First-principles data

Calculations on the (110) surface of Ca2Nb2O7 (C2/m) (10.9 Å film) with r2SCAN meta-GGA yield a calculated lowest direct bandgap of 4.415 eV.
With r2SCAN meta-GGA, we obtain for CeRu2CP (Cmcm, orthorhombic) an electronic DOS in a window of about ±0.4 eV centered on the Fermi energy of 1.317 states/eV per atom.
Calculations on La4Hf2TiO12 (R-3, rhombohedral) with PBEsol+U (remark: doubtful: it includes the strain energy of another functional's geometry) yield a La4Ti3O12–La4Hf3O12 mixing energy (R-3 endmembers as reference) of 5.411 meV per atom.
Calculations on the CoPdSi (1 0 0) surface (P4/nmm, tetragonal) (10.5 Å thick layer) with r2SCAN meta-GGA yield an electronic DOS in a window of about ±0.2 eV centered on the Fermi energy of 0.488 states/eV per atom, a degree of spin polarisation around EF of 6.21 % and a largest local spin magnetic moment μ_spin of 1.455 μ_B.
Calculations on a gallium-on-aluminum substitution (next to 6 Al, 2 Cu and 6 Ni) in CoNi3Cu2Al6 (Amm2, orthorhombic) (1 of 12 replaced) with SevenNet-l3i5 (machine-learned potential) yield a ΔE_sub of 0.53 eV.
With HSE06 hybrid DFT, we obtain for the TaCo (10-10) surface (P6_3/mmc, hexagonal) (8.6 Å thick layer) (remark: doubtful: it includes the strain energy of another functional's geometry) a specific surface energy of 3.02 J m⁻².
With HSE06 hybrid DFT, we obtain for Ti5VC3 (Cmmm, orthorhombic) an electronic DOS in a window of about ±0.4 eV centered on the Fermi energy of 0.432 states/eV per atom.
Calculations on neutral molybdenum on the tantalum site in TaNbMoRh (F-43m, cubic) (supercell of 32 atoms) with r2SCAN meta-GGA yield an electronic DOS in a window of about ±0.4 eV centered on the Fermi energy of 0.824 states/eV per atom.
With r2SCAN+SOC, we obtain for PtPd2Ge4 (R-3m, rhombohedral) an electronic DOS in a window of about ±0.2 eV centered on the Fermi energy of 0.337 states/eV per atom.
Calculations on ZrTaO4 (P2_1/c, monoclinic) with HSE06 hybrid DFT (remark: doubtful: it includes the strain energy of another functional's geometry) yield a ΔHf of -3.02 eV atom⁻¹.
With vdW-DF2, we obtain for a nitrogen-on-sulfur substitution (next to 2 S) in KTlS3 (Cc, monoclinic) (1 of 18 replaced) a net magnetic moment of the simulation cell (spin only) of 1 μ_B and a largest local spin magnetic moment μ_spin of 0.471 μ_B.
With DFT-LDA, we obtain for a bismuth-on-silicon substitution in β-Lu2Si2O7 (1 of 8 replaced) a net magnetic moment of the simulation cell (spin only) of 1 μ_B and a largest local spin magnetic moment μ_spin of 0.276 μ_B.
Calculations on the (001) surface of HfTiCu (P4/nmm) (10.6 Å film) with v2-sregTM yield a calculated bandgap energy of 0.00 eV.
With r2SCAN meta-GGA, we obtain for a phosphorus-on-tellurium substitution (next to 1 Ca and 5 La) in CaLa4Te5 (I4/m, tetragonal) (1 of 15 replaced) an electronic DOS in a window of about ±0.4 eV centered on the Fermi energy of 0.547 states/eV per atom.
Calculations on TiSi (Cmmm) with GGA-PBEsol yield an electronic DOS in a window of about ±0.4 eV centered on the Fermi energy of 0.593 states/eV per atom.
With MS-PBEl, we obtain for a neutral magnesium monovacancy (site 2 of 2) in MgZn2O3 (Amm2, orthorhombic) (24-site supercell, all Δμ = 0 relative to the elemental phases) (remark: doubtful: it includes the strain energy of another functional's geometry) a defect formation enthalpy ΔHf of 7.42 eV.